First-principles data

We ran PBEsol on CuCsO₂ (Cmcm, no. 63) (remark: doubtful) and found that its hole effective mass (harmonic mean over directions) is 3.649 m₀.
When Zn₃CdTe₄ (Cm, no. 8) (P = 12 GPa) is calculated with PBE+D3(BJ), the hole effective mass (harmonic mean over directions) is 0.215 m₀.
We ran PBEsol on InSc₃N₄ (Cmmm, no. 65) and found that its hole effective mass (harmonic mean over directions) is 0.425 m₀.
When SnSrBr₄ (P4/nmm, no. 129) (P = 2 GPa) is calculated with r²SCAN+rVV10, the hole effective mass (harmonic mean over directions) is 0.889 m₀.